Simulation summary

With harmonic transition-state theory on RPBE//rev-vdW-DF2, we obtain for the reaction MoO(HCl)NCl* → MoONCl* + HCl* on Mo/N-terminated β-Mo2N(001) (remark: a bond is so stretched that an adsorbate may be little more than its pieces) a log10 k$_{fwd}$ (s⁻¹) at 200 °C of 10.6, a log10 k$_{fwd}$ (s⁻¹) at 300 °C of 11.0 and a log10 k$_{fwd}$ (s⁻¹) at 400 °C of 11.2.

Calculations on the reaction RuH2(PF3)* → RuH2* + PF3* on Ru(0001) with harmonic transition-state theory on RPBE//rev-vdW-DF2 (remark: an earlier saddle may be higher) yield a log10 k$_{fwd}$ (s⁻¹) at 200 °C of 8.4, a log10 k$_{fwd}$ (s⁻¹) at 300 °C of 9.1, a log10 k$_{fwd}$ (s⁻¹) at 400 °C of 9.5 and a 300 °C reverse rate constant per site at unit coverages, log10(k/s⁻¹) of 7.4.

With harmonic transition-state theory on rev-vdW-DF2, we obtain for the elementary step CHCHCCHCH* → CHCHC* + C$_{2}$H$_{2}$* on θ-CuAl$_{2}$(001) with Al termination (remark: this method missed its lab check on barriers; a much lower path may exist) a log10 k$_{fwd}$ (s⁻¹) at 200 °C of -1.5, a log10 k$_{fwd}$ (s⁻¹) at 300 °C of 1.0, a log10 k$_{fwd}$ (s⁻¹) at 400 °C of 2.8 and a 300 °C reverse rate constant per site at unit coverages, log10(k/s⁻¹) of 5.9.

With harmonic transition-state theory on r2SCAN+rVV10//rev-vdW-DF2, we obtain for the bond scission of adsorbed Mo(C$_{6}$H$_{6}$)$_{2}$ that gives Mo(C$_{6}$H$_{6}$)* and C$_{6}$H$_{6}$* on the Si-terminated (110) surface of Mo$_{3}$Si (remark: the same calculation in rev-vdW-DF2 missed its lab check on barriers; the path may rise further; only an estimate, as no saddle converged) a log10 k$_{fwd}$ (s⁻¹) at 200 °C of -10.8, a log10 k$_{fwd}$ (s⁻¹) at 300 °C of -6.5, a log10 k$_{fwd}$ (s⁻¹) at 400 °C of -3.5, a 300 °C reverse rate constant per site at unit coverages, log10(k/s⁻¹) of -27.0 and a log10 of the reactive sticking coefficient at 300 °C of -13.6.

With harmonic transition-state theory on rev-vdW-DF2, we obtain for the reaction MoCp(CO)2(NO)* → Mo(cyclo[CCHCHCHCH])(CO)2(NO)* + H* on Mo(110) precovered with 1.1 (Cp) per nm² (1.75 nm² cell) (remark: this method missed its lab check on clean surfaces' barriers; it may split as it lands; the barrier may be too high, as the path starts above the reactants' lowest state; may be too fast, as any rise to the separated fragments isn't counted) a log10 k$_{fwd}$ (s⁻¹) at 200 °C of -9.4, a log10 k$_{fwd}$ (s⁻¹) at 300 °C of -5.6 and a log10 k$_{fwd}$ (s⁻¹) at 400 °C of -2.9.

Calculations on the reaction Rh(CH$_{2}$CHCH$_{2}$)$_{3}$* + O* → Rh(CH$_{2}$CHCH$_{2}$)$_{2}$(CH$_{2}$CHCH)* + OH* on the Rh(111) surface with harmonic transition-state theory on RPBE//rev-vdW-DF2 (remark: a lower path, on which other bonds change too, may exist) yield a common logarithm of the rate constant of the forward reaction in s⁻¹ per site, at 200 °C and unit coverages of 4.3, a common logarithm of the rate constant of the forward reaction in s⁻¹ per site, at 300 °C and unit coverages of 5.8, a common logarithm of the rate constant of the forward reaction in s⁻¹ per site, at 400 °C and unit coverages of 6.9 and a 300 °C reverse rate constant per site at unit coverages, log10(k/s⁻¹) of -1.6.

With harmonic transition-state theory on RPBE//rev-vdW-DF2, we obtain for TiNBr$_{3}$(a) → TiNBr$_{2}$(a) + Br(a) on TiN(100)-N/Ti a log10 k$_{fwd}$ (s⁻¹) at 200 °C of 8.2, a log10 k$_{fwd}$ (s⁻¹) at 300 °C of 9.0, a log10 k$_{fwd}$ (s⁻¹) at 400 °C of 9.5 and a 300 °C reverse rate constant per site at unit coverages, log10(k/s⁻¹) of 7.6.

With harmonic transition-state theory on RPBE//rev-vdW-DF2, we obtain for the reaction Ni(tmeda)* → Ni(CH3N(CH3)CH2CHN(CH3)CH3)* + H* on Ni-terminated δ-Ni2Si(100) (axes b < a < c) (tmeda: tetramethylethylenediamine) (remark: the barrier may be too low, as DFT didn't follow the whole path) a log10 k$_{fwd}$ (s⁻¹) at 200 °C of 2.2, a log10 k$_{fwd}$ (s⁻¹) at 300 °C of 4.1, a log10 k$_{fwd}$ (s⁻¹) at 400 °C of 5.4 and a 300 °C reverse rate constant per site at unit coverages, log10(k/s⁻¹) of 6.0.